With B2GP-PLYP-D3(BJ)//ωB97X-D3(BJ), we obtain for the gas-phase dissociative ionization e⁻ + Co(acac)(C4H6) → Co(acac)⁺ + 1,3-C4H6 + 2 e⁻ (acac: acetylacetonato, ligand: butadiene) (remark: not checked against measurements) a thermochemical reaction threshold ΔE(0 K) of 8.20 eV.
Calculations on the electron-induced heterolysis Fe(CO)3(PF3) → Fe(CO)3⁺ + PF3⁻ in the gas phase with B2GP-PLYP-D3(BJ)//ωB97X-D3(BJ) (remark: not checked against measurements; a ground state's spin is unsure; spin-contaminated) yield a thermochemical reaction threshold ΔE(0 K) of 9.50 eV.
With r²SCAN-D4//ωB97X-D3(BJ), we obtain for the gas-phase dissociative electron attachment e⁻ + Y(OH)(OEt)2 → Y(OH)(OEt) + OEt⁻ (remark: not checked against measurements) a thermochemical reaction threshold ΔE(0 K) of 2.99 eV.
Calculations on the gas-phase dissociative ionization e⁻ + Se(NH2)(OtBu) → Se(OtBu) + NH2⁺ + 2 e⁻ with ωB97M-V//ωB97X-D3(BJ) (remark: not checked against measurements) yield a thermochemical reaction threshold ΔE(0 K) of 13.65 eV.
Calculations on the gas-phase ion-pair formation e⁻ + ReO2(NMe2) → ReO2⁻ + NMe2⁺ (rearranged) + e⁻ with ωB97M-V//ωB97X-D3(BJ) (remark: not checked against measurements) yield a thermochemical reaction threshold ΔE(0 K) of 7.60 eV.
With CCSD(T)//ωB97X-D3(BJ), we obtain for the gas-phase ion-pair formation e⁻ + BCl3(PMe3) → BCl2(PMe3)⁺ + Cl⁻ + e⁻ (remark: not checked against measurements) a thermochemical reaction threshold ΔE(0 K) of 6.50 eV.
Calculations on the gas-phase ion-pair formation e⁻ + LaCl3(NHMe2) → LaCl2(NHMe2)⁺ + Cl⁻ + e⁻ with CCSD(T)//ωB97X-D3(BJ) (remark: not checked against measurements) yield a thermochemical reaction threshold ΔE(0 K) of 7.13 eV.
Calculations on the gas-phase dissociative ionization e⁻ + Sc(NH2)(NEtMe)2 → Sc(NEtMe)2⁺ (rearranged) + NH2 + 2 e⁻ with PBE0-D3(BJ)//ωB97X-D3(BJ) (remark: not checked against measurements) yield a thermochemical reaction threshold ΔE(0 K) of 9.00 eV.
Calculations on the gas-phase dissociative ionization e⁻ + Co(vtms)(CO)(NO) → Co(CO)(NO) + SiMe3(vinyl)⁺ + 2 e⁻ (vtms: vinyltrimethylsilane) with PBE0-D3(BJ)//ωB97X-D3(BJ) (remark: not checked against measurements) yield a thermochemical reaction threshold ΔE(0 K) of 10.49 eV.
With CCSD(T)//ωB97X-D3(BJ), we obtain for the gas-phase ion-pair formation e⁻ + AsMe2(OSiMe3) → AsMe(OSiMe3)⁺ + CH3⁻ + e⁻ (remark: not checked against measurements) a thermochemical reaction threshold ΔE(0 K) of 9.79 eV.
With ωB97M-V//ωB97X-D3(BJ), we obtain for the gas-phase dissociative ionization GaCl2(hfac) + e⁻ → GaCl2 + hfac⁺ (rearranged) + 2 e⁻ (hfac: hexafluoroacetylacetonato) (remark: not checked against measurements) a thermochemical reaction threshold ΔE(0 K) of 14.35 eV.
With CCSD(T)//ωB97X-D3(BJ), we obtain for the gas-phase ion-pair formation e⁻ + MoO2(NEtMe) → MoO(NEtMe)⁺ + O⁻ + e⁻ (remark: not checked against measurements; some of this molecule's thresholds have a large triples correction) a thermochemical reaction threshold ΔE(0 K) of 12.52 eV.
Calculations on the gas-phase ion-pair formation e⁻ + GeEtCl3 → GeEtCl2⁺ + Cl⁻ + e⁻ with CCSD(T)//ωB97X-D3(BJ) (remark: not checked against measurements) yield a thermochemical reaction threshold ΔE(0 K) of 8.06 eV.
With B2GP-PLYP-D3(BJ)//ωB97X-D3(BJ), we obtain for the gas-phase dissociative ionization e⁻ + TeCl(OtBu) → Te(OtBu)⁺ + Cl + 2 e⁻ (remark: not checked against measurements) a thermochemical reaction threshold ΔE(0 K) of 10.52 eV.
With CCSD(T)//ωB97X-D3(BJ), we obtain for the gas-phase dissociative ionization e⁻ + Sc(tBu)Cl2 → Sc(tBu)Cl⁺ + Cl + 2 e⁻ (remark: not checked against measurements) a thermochemical reaction threshold ΔE(0 K) of 11.20 eV.
Calculations on the gas-phase dissociative ionization e⁻ + Se(NEtMe)2 → Se(NEtMe) + NEtMe⁺ (rearranged) + 2 e⁻ with r²SCAN-D4//ωB97X-D3(BJ) (remark: not checked against measurements) yield a thermochemical reaction threshold ΔE(0 K) of 6.86 eV.
Calculations on the gas-phase dissociative ionization e⁻ + Al(NMe2)2 → Al(NMe2) + NMe2⁺ (rearranged) + 2 e⁻ with PBE0-D3(BJ)//ωB97X-D3(BJ) (remark: not checked against measurements) yield a thermochemical reaction threshold ΔE(0 K) of 7.86 eV.
With PBE0-D3(BJ)//ωB97X-D3(BJ), we obtain for the gas-phase ion-pair formation e⁻ + Si(NMe2)3(OEt) → Si(NMe2)2(OEt)⁻ + NMe2⁺ (rearranged) + e⁻ (remark: not checked against measurements) a thermochemical reaction threshold ΔE(0 K) of 8.92 eV.
Calculations on the gas-phase dissociative ionization e⁻ + P(SiMe3)Cl2 → P(SiMe3)Cl + Cl⁺ + 2 e⁻ with r²SCAN-D4//ωB97X-D3(BJ) (remark: not checked against measurements) yield a thermochemical reaction threshold ΔE(0 K) of 16.37 eV.
Calculations on the gas-phase dissociative ionization e⁻ + BCl2(dmae) → BCl2 + dmae⁺ (rearranged) + 2 e⁻ (dmae: 2-dimethylaminoethoxo) with CCSD(T)//ωB97X-D3(BJ) (remark: not checked against measurements) yield a thermochemical reaction threshold ΔE(0 K) of 11.11 eV.
With PBE0-D3(BJ)//ωB97X-D3(BJ), we obtain for the gas-phase dissociative ionization e⁻ + Ga(NMe2)3 → Ga(NMe2)2 + NMe2⁺ (rearranged) + 2 e⁻ (remark: not checked against measurements) a thermochemical reaction threshold ΔE(0 K) of 8.89 eV.
Calculations on the gas-phase dissociative electron attachment e⁻ + SbMe2(NHtBu) → SbMe2 + NHtBu⁻ with CCSD(T)//ωB97X-D3(BJ) (remark: not checked against measurements) yield a thermochemical reaction threshold ΔE(0 K) of 1.78 eV.
Calculations on the gas-phase dissociative electron attachment e⁻ + MnCp(CO)2(N2) → Mn(CO)2(N2) + Cp⁻ with B2GP-PLYP-D3(BJ)//ωB97X-D3(BJ) (remark: not checked against measurements; the double hybrid and the other functionals disagree; spin-contaminated) yield a thermochemical reaction threshold ΔE(0 K) of 4.35 eV.
Calculations on the gas-phase dissociative ionization e⁻ + Hf(OMe)4(SMe2) → Hf(OMe)4⁺ + Me2S + 2 e⁻ with B2GP-PLYP-D3(BJ)//ωB97X-D3(BJ) (remark: not checked against measurements) yield a thermochemical reaction threshold ΔE(0 K) of 9.66 eV.